DFT (r2SCAN) predicts that the (001) surface plane of SmCo2Si2 (space group I4/mmm) (no spin) has a surface energy of 1.72 J/m².
DFT (r2SCAN) gives the (215) surface plane of La3Al2O7 (space group I4/mmm) a surface energy of 1.30 J/m².
DFT (r2SCAN) predicts that the (0001) surface plane of Ti3H (space group R3m) has a surface energy of 0.98 J/m².
DFT (r2SCAN) predicts that the (20-5) surface of TaNb4S4 (space group Pm) has a surface energy of 1.30 J/m².
DFT (r2SCAN) gives the (110) surface plane of magnesium boron nitride (Mg3BN3) (space group P4/mmm) a surface energy of 0.82 J/m².
DFT (r2SCAN) gives the (11-20) surface of AlMo(PO4)3 (space group R-3) a surface energy of 0.51 J/m².
DFT (r2SCAN) predicts that the (011) surface plane of NaAgGa2O4 (space group Pc) (remark: may be polar) has a surface energy of 1.12 J/m².
DFT (r2SCAN) predicts that the (11-20) surface plane of ordered GeTe0.5Se0.5 (space group R3m) has a surface energy of 0.33 J/m².